zincblende aluminum phosphide, Fe-on-Al substitution (Fe_Al), charge state 0, 5 unpaired spins, defect concentration 1e20 cm⁻³; r²SCAN + T-matrix and Boltzmann transport (remark: this method missed its lab check; leaves out scattering by the defect's spin or reorientation); mean phonon-defect scattering rate (1 THz) 0.081 ns⁻¹; mean phonon-defect scattering rate (1.5 THz) 0.49 ns⁻¹; mean phonon-defect scattering rate (2 THz) 2.0 ns⁻¹; mean phonon-defect scattering rate (3 THz) 37 ns⁻¹; mean phonon-defect scattering rate (4 THz) 76 ns⁻¹; mean phonon-defect scattering rate (6 THz) 60 ns⁻¹
4H-silicon carbide, Rh-on-C substitution (Rh_C), 4H polytype, C k site, charge state -1, Rh relaxed off-site, free-carrier scattering neglected, defect concentration 1×10²⁰ cm⁻³; HSE06 (partly with r²SCAN force constants) + T-matrix and Boltzmann transport (remark: the same calculation in r2SCAN missed its lab check on dopants that give free carriers; the defect's scattering is probably a little low; from a small supercell, whose images affect the defect strongly); mean phonon-defect scattering rate (2 THz) 1.4 ns⁻¹; mean phonon-defect scattering rate (3 THz) 14 ns⁻¹; mean phonon-defect scattering rate (4 THz) 220 ns⁻¹; mean phonon-defect scattering rate (6 THz) 150 ns⁻¹; mean phonon-defect scattering rate (8 THz) 120 ns⁻¹; mean phonon-defect scattering rate (12 THz) 140 ns⁻¹
alpha-gallium oxide (R-3c, no. 167), Ni-on-Ga substitution (Ni_Ga), defect conc. 1E20/cm3, q = -1, 2 unpaired e⁻, excl. free-carrier scattering; r²SCAN + T-matrix and Boltzmann transport (remark: this method missed its lab check on dopants that give free carriers; the defect's scattering is probably a little low; leaves out scattering by the defect's spin or reorientation); mean phonon-defect scattering rate (1.5 THz) 0.070 ns⁻¹; mean phonon-defect scattering rate (2 THz) 0.26 ns⁻¹; mean phonon-defect scattering rate (3 THz) 2.2 ns⁻¹; mean phonon-defect scattering rate (4 THz) 15 ns⁻¹; mean phonon-defect scattering rate (6 THz) 19 ns⁻¹; mean phonon-defect scattering rate (8 THz) 15 ns⁻¹
silicon, Pd in an interstitial position (Pd_i), charge state 0, 1×10²⁰ defects per cm³; HSE06 (partly with r²SCAN force constants) + T-matrix and Boltzmann transport (remark: the same calculation in r2SCAN missed its lab check; rough, as an atom is too loosely held to be harmonic); mean phonon-defect scattering rate (1 THz) 46 ns⁻¹; mean phonon-defect scattering rate (1.5 THz) 20 ns⁻¹; mean phonon-defect scattering rate (2 THz) 11 ns⁻¹; mean phonon-defect scattering rate (3 THz) 18 ns⁻¹; mean phonon-defect scattering rate (4 THz) 67 ns⁻¹; mean phonon-defect scattering rate (6 THz) 97 ns⁻¹